DFT results

- Sr2SeH2 (I4/mmm): r²SCAN+D3(BJ) enthalpy of formation -1.34 eV atom⁻¹
- titanium vanadium carbide (TiV3C4) (#25): PET-MAD-S 1.6 (machine-learned potential) enthalpy of formation -0.15 eV atom⁻¹
- MgZnHg2O4 (P-1): GGA-PBEsol enthalpy of formation -1.19 eV atom⁻¹
- In3GaN4 (I-42m): GGA-PBEsol enthalpy of formation -0.12 eV atom⁻¹
- intermetallic Ag3InAl6 (#164): HSE06 hybrid DFT (remark: doubtful: it includes the strain energy of another functional's geometry) enthalpy of formation 0.04 eV atom⁻¹
- intermetallic TiZnIn2 (#123): HSE06 hybrid DFT (remark: doubtful: it includes the strain energy of another functional's geometry) enthalpy of formation -0.15 eV atom⁻¹
- Zn5SeTe4 (R3m): r2SCAN meta-GGA enthalpy of formation -0.60 eV atom⁻¹
- Hf3S3Se2Te (#146): SCAN+rVV10 enthalpy of formation -1.54 eV atom⁻¹